Simulation summary

When CdCu2O4Sn [P-3m1] is calculated with PBEsol, the volume is 14.5 A^3/atom.
When MnNi2Zn [Pmmm] (+1.5% [010]/[100] shear strain) is calculated with PBE, the D(E) averaged from about 0.2 eV below to about 0.2 eV above EF is 0.444 states/eV per atom, the mean magnitude of the group velocity on the Fermi surface is 4.498 10⁵ m/s, the near-EF spin polarization is 4.73 %, the largest local spin magnetic moment μ_spin is 3.311 Bohr magnetons, the elastic strain energy is 0.987 meV/atom and the shearing stress is 1.741 GPa.
We ran LDA on Ba2CsI2P [P-6m2] (+2.25% [0001]/[11-20] shear strain) and found that its lowest optical phonon frequency at Γ (imaginary shown as negative) is 37.66 cm-1.
When Ca4OP2 [I4/mmm] (in the unit cell of Ca4As2O) is calculated with r²SCAN, the elastic constant C33 is 105.7 GPa, the elastic constant C44 is 41.34 GPa, the Hill-averaged Poisson ratio is 0.186, the polycrystalline P-wave velocity is 6.771 km/s, the transverse wave speed cT in a polycrystalline solid is 4.207 km/s and the elastic Debye temperature θD is 487.3 K.
When C4Nb3W3 [P4mm] (pressurized to 2.5 GPa) is calculated with SCAN, the D(E) averaged from about 0.2 eV below to about 0.2 eV above EF is 0.367 states/eV per atom.
When CdCoK2P2 [Cmce] is calculated with PBE, the ΔEf is -0.20 eV/atom.
We ran r²SCAN on NbO4V [P21] and found that its cell length a is 5.577 angstrom, its cell parameter along the b axis is 4.692 angstrom, its lattice parameter c is 5.579 angstrom, its volumetric mass density is 5.208 g/cm^3 and its angle between the a and c axes of the conventional cell is 114.8 degrees.
When a freestanding sheet of Mo2ReS3Se3 (in-plane εxx = εyy = -2%) is calculated with PBE, the ⟨dNN⟩ is 2.434 angstrom, the height difference Δz between the highest and lowest atoms is 3.501 angstrom, the shortest Re–neighbor distance in the first coordination shell is 2.396 angstrom and the d_max from Re to its first coordination shell is 2.540 angstrom.
When CaGa5 [F-43m] (pressurized to 0.5 GPa) is calculated with WC, the calculated E_gap is 0.00 eV.
When LaNi3 [R-3m] (under biaxial strain of -1% in the (0001) plane) is calculated with PBE (remark: doubtful), the D(E) averaged from about 0.4 eV below to about 0.4 eV above EF is 0.822 states/eV per atom.
When a freestanding sheet of CrI2 is calculated with HSE06, the magnetization M is 1.33 μB/atom.
We ran SevenNet-l3i5 (machine-learned potential) on BCo [Pnma] (uniaxial strain ε = -1.2% along [100]) and found that its elastic strain energy is 0.807 meV/atom and its σ_uniaxial (tensile > 0) is -2.778 GPa.